Calculated properties

HfS2 in space group P-3m1 doped to 6.2×10²⁰ cm⁻³ with V on the Hf sublattice (4.17% of sites) (layered bulk, periodic dopants (q = 0), undoped r2SCAN+rVV10 cell, w/o SOC) was studied in TASK on r²SCAN+rVV10 geometries (remark: not checked against measurements), where its mean energy of the lowest minority-spin V d level in the conduction band (above the valence band edge) equals 2.08 eV, its bottom of the lowest minority-spin V d level in the conduction band (above the valence band edge) equals 1.72 eV, its top of the lowest minority-spin V d level in the conduction band (above the valence band edge) equals 2.47 eV, its filling of the lowest minority-spin V d level in the conduction band equals 0.0 % and its share on V of the lowest minority-spin V d level in the conduction band equals 55 %.